Sc<sub>2</sub>GaAlO<sub>6</sub> (space group R3, no. 146) was studied in PBE, where its average electron effective mass equals 0.67 m₀.
Within PBE+D3(BJ), 1T-hafnium disulfide (biaxially strained by -1.2% in the (0001) plane) is found to have a V/N of 21.1 A^3/atom.
Within PBE, BaSrPt<sub>10</sub> (space group P6/mmm, no. 191) (biaxially strained by +1% in the (0001) plane) is found to have a strain perpendicular to the (0001) plane of -0.764 %.
copper gallium oxide (space group R3m, no. 160) (biaxially strained by +3% in the (0001) plane) was studied in LDA+U, where its mean density of states in a window of roughly ±0.2 eV centred on E<sub>F</sub> equals 0.297 states/eV per atom and its average electron speed at the Fermi level equals 1.973 10⁵ m/s.